Formula	Symmetry	Case	Functional	Remark	E$_{f}$ [eV/atom]
SrCa$_{3}$Y$_{2}$O$_{6}$	Cm, #8	-	r2SCAN	-	-3.09
BaYCuSe$_{3}$	P2$_{1}$/m, #11	-	MS-PBEl	doubtful: it includes the strain energy of another functional's geometry	-1.63
KV$_{2}$Br$_{6}$	P$\bar{3}$1m, #162	-	PBEsol	-	-1.22
Fe$_{3}$CuSb$_{4}$Te$_{4}$	Pm, #6	-	SOGGA	not the ground state	0.28
GeSeTe	C2/m, #12	freestanding sheet, 1 layer	r2SCAN+D3(BJ)	-	-0.03
Mg5Zr2Ta2	Immm	-	HSE06	-	0.11
Cs$_{2}$PbCd$_{2}$Se$_{4}$	C2/m, #12	-	rSCAN	doubtful: it includes the strain energy of another functional's geometry	-0.98
Mn$_{4}$Pd$_{8}$MgInBi$_{2}$	C2/m, #12	-	PBEsol	-	-0.24
BSe	R3m	sheet, 1 layer	rVV10	-	-0.06
Rh3In	Pmmn	-	PET-OMAD-S (machine-learned potential)	-	-0.13
KBiTe$_{2}$	R$\bar{3}$m, #166	-	MACE-MPA-0 (machine-learned potential)	-	-0.65
Mg$_{2}$NiBr$_{6}$	C2/m, #12	freestanding sheet, 1 layer	LDA	doubtful: it includes the strain energy of another functional's geometry	-1.34